Calculated properties

Cu3I2Br in Imm2 by HSE06 hybrid DFT → theoretical bandgap energy 2.45 eV
F1 Tl1 in Pbcm by HSE06 hybrid DFT → theoretical bandgap energy 3.58 eV
antifluorite Na2Po by HSE06 hybrid DFT → theoretical bandgap energy 1.99 eV
Cs2 O3 Sn2 in Pmn21 by r2SCAN+rVV10 → theoretical bandgap energy 2.73 eV
Bi1 F5 K2 in Cmcm by DD-r2SCANH with spin-orbit coupling → theoretical bandgap energy 8.24 eV
Cl3 Tl1 Zn1 in Pnma by r2SCAN+rVV10 → theoretical bandgap energy 3.16 eV
Ac1 Al1 O3 in Pnma by r2SCAN meta-GGA → theoretical bandgap energy 3.31 eV
Zn2HfTiN4 in Cm by HSE06+D3 → theoretical bandgap energy 2.65 eV
Cu1 Sc1 Te2 in I-42d by HSE06 hybrid DFT → theoretical bandgap energy 1.85 eV
tetragonal PCl5 by HSE06+D3 → theoretical bandgap energy 3.32 eV
As2 S2 Te1 in P21/c by HSE06 hybrid DFT → theoretical bandgap energy 2.02 eV
Cu1 Ga1 Se4 Sn1 in I-4 by r2SCAN+rVV10 → theoretical bandgap energy 0.78 eV [experimental value: Cu1 Ga1 Se4 Sn1 (tetragonal): band gap = 1.42 eV]